According to HSE06@PBE, elpasolite CLLC (remark: doubtful) has a computed bandgap of 8.3 eV.

At the PBE level, V4Mn3Fe5 in P63/mmc shows a maximum spin magnetic moment on a single atom of 1.060 Bohr magnetons.

At the PBE level, orthorhombic Ge3 Si2 Sn1 in Imm2, orthorhombic shows a computed minimum direct band gap of 0.273 eV.

According to rev-vdW-DF2, orthorhombic Mo2 Te8 Ti1 W1 in Pmm2, orthorhombic (ε_[100] = -1.5%, uniaxial) has a volume per atom of 25 Å3/atom.